Computed values

- titanyl fluoride [P4/mmm, no. 123], under 6 GPa pressure: LDA volume change -3.615 %
- KLiO6Ta2 [R32, no. 155], under 4 GPa pressure: PBEsol volume change -2.818 %
- Al2LaO6Sc [P4/mmm, no. 123], under 10 GPa pressure: PBE volume change -4.515 %
- Pb2Hg2S3Se [P3m1], at 1.5 GPa: PBEsol volume change -3.357 %
- ordered Sn0.125Ge0.125Si0.75 [P-42m, no. 111], under 1 GPa pressure: PBE volume change -1.282 %
- CGe2Si [P-6m2, no. 187], under 1 GPa pressure: r2SCAN+D3(BJ) volume change -6.031 %
- MgO3Zn2 [P3m1, no. 156], under 4 GPa pressure: PBEsol volume change -2.709 %
- Co6TiSiGe5 [P6mm], at 5 GPa: PBEsol volume change -2.358 %
- BGaNSb [R3m, no. 160], under 12 GPa pressure: PBEsol volume change -8.693 %
- alpha-germanium(II) telluride [R3m, no. 160], under 1 GPa pressure: PBE volume change -2.793 %
- CoRh [R-3m, no. 166], under 4 GPa pressure: PBEsol volume change -1.687 %
- GeMgO2 [P4mm, no. 99], under 3 GPa pressure: rev-vdW-DF2 volume change -12.06 %
- GeHf2O8Si [I-4, no. 82], under 6 GPa pressure: PBEsol volume change -2.303 %
- Bi2InTl [P3m1, no. 156], under 6 GPa pressure: PBEsol volume change -12.28 %
- CrMnSe2 [P-3m1, no. 164], under 10 GPa pressure: PBE (remark: not the ground state) volume change -11.12 %
- HfO6SnSr2 [P4/mmm, no. 123], under 16 GPa pressure: PBE volume change -8.217 %
- Ba2O9PbSn3 [P4/mmm, no. 123], under 2.5 GPa pressure: r2SCAN volume change -1.474 %
- Ru2CoNiSi8 [R3m], at 8 GPa: PBE volume change -4.332 %
- AsIn3NSb [P3m1, no. 156], under 1.5 GPa pressure: PBEsol volume change -2.471 %
- MoNbS3Se [P3m1, no. 156], under 3 GPa pressure: r2SCAN+D3(BJ) volume change -5.040 %
- θ-tantalum(III) nitride [P-6m2, no. 187], under 12 GPa pressure: PBEsol volume change -3.044 %
- wurtzite cadmium(II) telluride [P63mc, no. 186], under 2 GPa pressure: PBEsol volume change -4.256 %
- Fe2IrNi5 [I4/mmm, no. 139], under 4 GPa pressure: PBE volume change -1.818 %
- ordered Rb0.6Na0.4Br [I4/mmm, no. 139], under 6 GPa pressure: PBE volume change -22.66 %